Calculated properties

1. gas-phase dissociative ionization e⁻ + IrCp(SMe2) → Ir(SMe2) + Cp⁺ + 2 e⁻: B2GP-PLYP-D3(BJ)//ωB97X-D3(BJ) (remark: not checked against measurements; a ground state's spin is unsure) thermochemical threshold energy at 0 K 11.93 eV
2. process e⁻ + Ru(CO) → Ru⁻ + CO (DEA, gas phase): ωB97M-V//ωB97X-D3(BJ) (remark: not checked against measurements; an atom's spin-orbit lowering may be too small) thermochemical threshold energy at 0 K 0.96 eV
3. the gas-phase dissociative ionization e⁻ + Ir(acac)(C4H6) → Ir(C4H6) + acac⁺ (rearranged) + 2 e⁻, acac: acetylacetonato, ligand: butadiene: ωB97M-V//ωB97X-D3(BJ) (remark: not checked against measurements) thermochemical threshold energy at 0 K 13.47 eV
4. process e⁻ + Sb(CF3) → Sb⁻ + CF3 (DEA, gas phase): CCSD(T)//ωB97X-D3(BJ) (remark: not checked against measurements) thermochemical threshold energy at 0 K 0.99 eV
5. gas-phase dissociative ionization e⁻ + AlMe(nPr) → Al(nPr) + CH3⁺ + 2 e⁻: ωB97M-V//ωB97X-D3(BJ) (remark: not checked against measurements) thermochemical threshold energy at 0 K 11.55 eV
6. gas-phase ion-pair formation e⁻ + PCl2(NEt2) → PCl(NEt2)⁺ + Cl⁻ + e⁻: ωB97M-V//ωB97X-D3(BJ) (remark: not checked against measurements) thermochemical threshold energy at 0 K 6.35 eV
7. gas-phase dissociative ionization e⁻ + AlCl(OtBu) → AlCl + OtBu⁺ (rearranged) + 2 e⁻: r²SCAN-D4//ωB97X-D3(BJ) (remark: not checked against measurements) thermochemical threshold energy at 0 K 8.98 eV
8. dissociative electron attachment to gas-phase CoH2F yielding H⁻ and CoHF: CCSD(T)//ωB97X-D3(BJ) (remark: not checked against measurements; some of this molecule's thresholds have a large triples correction; a ground state's spin is unsure; a species has a lower, rearranged form) thermochemical threshold energy at 0 K 0.21 eV
9. the gas-phase ion-pair formation e⁻ + BBr2I → BBrI⁺ + Br⁻ + e⁻: r²SCAN-D4//ωB97X-D3(BJ) (remark: not checked against measurements) thermochemical threshold energy at 0 K 7.82 eV
10. the gas-phase dissociative ionization e⁻ + GeF2Cl2 → GeF2Cl⁺ + Cl + 2 e⁻: B2GP-PLYP-D3(BJ)//ωB97X-D3(BJ) (remark: not checked against measurements) thermochemical threshold energy at 0 K 13.29 eV
11. the gas-phase dissociative electron attachment e⁻ + SOCl2 → SCl2 + O⁻: PBE0-D3(BJ)//ωB97X-D3(BJ) (remark: not checked against measurements) thermochemical threshold energy at 0 K 3.02 eV
12. the gas-phase dissociative electron attachment e⁻ + In(OSiH3) → In + SiH3O⁻: B2GP-PLYP-D3(BJ)//ωB97X-D3(BJ) (remark: not checked against measurements) thermochemical threshold energy at 0 K 1.34 eV
13. fragmentation of an isolated TiF3(NH2) molecule into TiF3⁻ and NH2 upon electron attachment: ωB97M-V//ωB97X-D3(BJ) (remark: not checked against measurements) thermochemical threshold energy at 0 K 2.35 eV
14. the gas-phase dissociative ionization e⁻ + TeMe(vinyl) → Te(vinyl) + CH3⁺ + 2 e⁻: ωB97M-V//ωB97X-D3(BJ) (remark: not checked against measurements) thermochemical threshold energy at 0 K 11.93 eV
15. gas-phase dissociative electron attachment e⁻ + Ph → C6H4⁻ (SMILES c1ccccc#1) + H, parent molecule: phenyl radical: CCSD(T)//ωB97X-D3(BJ) (remark: not checked against measurements) thermochemical threshold energy at 0 K 2.88 eV
16. dissociative electron attachment to gas-phase AlH2F yielding F⁻ and AlH2: r²SCAN-D4//ωB97X-D3(BJ) (remark: not checked against measurements) thermochemical threshold energy at 0 K 3.36 eV
17. Ru(CO)2⁺ + Br + 2e⁻ channel in electron ionization of gaseous RuBr(CO)2: r²SCAN-D4//ωB97X-D3(BJ) (remark: not checked against measurements) thermochemical threshold energy at 0 K 11.19 eV
18. gas-phase ion-pair formation e⁻ + Cu(OH)(dmap) → Cu(dmap)⁺ + OH⁻ + e⁻, dmap: 1-dimethylamino-2-propoxo: ωB97M-V//ωB97X-D3(BJ) (remark: not checked against measurements) thermochemical threshold energy at 0 K 8.63 eV
19. the gas-phase ion-pair formation e⁻ + TaCl(NMe2) → Ta(NMe2)⁺ + Cl⁻ + e⁻: CCSD(T)//ωB97X-D3(BJ) (remark: not checked against measurements; a ground state's spin is unsure) thermochemical threshold energy at 0 K 8.13 eV
20. gas-phase ion-pair formation e⁻ + CuH(acac) → Cu(acac)⁺ + H⁻ + e⁻, acac: acetylacetonato: r²SCAN-D4//ωB97X-D3(BJ) (remark: not checked against measurements) thermochemical threshold energy at 0 K 8.83 eV
21. gas-phase dissociative ionization e⁻ + 4-ClC6H4NH2 → C6H5ClN⁺ (SMILES [NH]c1ccc(Cl)cc1) + H + 2 e⁻, parent molecule: 4-chloroaniline: B2GP-PLYP-D3(BJ)//ωB97X-D3(BJ) (remark: this method's mean absolute error is over its lab check's limit) thermochemical threshold energy at 0 K 11.64 eV
22. the gas-phase dissociative ionization e⁻ + BH(NH3) → B(NH3)⁺ + H + 2 e⁻: r²SCAN-D4//ωB97X-D3(BJ) (remark: not checked against measurements; a ground state's spin is unsure) thermochemical threshold energy at 0 K 9.88 eV
23. gas-phase DI process e⁻ + Ga(NCO)3 → 2e⁻ + Ga(NCO)2⁺ + NCO: ωB97M-V//ωB97X-D3(BJ) (remark: not checked against measurements) thermochemical threshold energy at 0 K 12.18 eV
24. gas-phase dissociative electron attachment e⁻ + PH(NHMe)2 → PH(NHMe)⁻ + NHMe: ωB97M-V//ωB97X-D3(BJ) (remark: not checked against measurements) thermochemical threshold energy at 0 K 2.51 eV